a-InGaZnO4 (low density, 5.53 g/cc), O atom (bonded to 1 Ga and 3 Zn; 3.80 Å from the defect) at interstitial H (charge +1; as a hydroxyl; nearest metals Zn at 2.5 Å, Ga at 2.5 Å, Zn at 2.5 Å, Ga at 2.7 Å and Zn at 3.0 Å)
functional: HSE06 on r2SCAN geometries
remark: such values missed their lab check; a learned potential made the glass
¹⁷O quadrupole coupling C_Q (eQV_zz/h): -3.54 MHz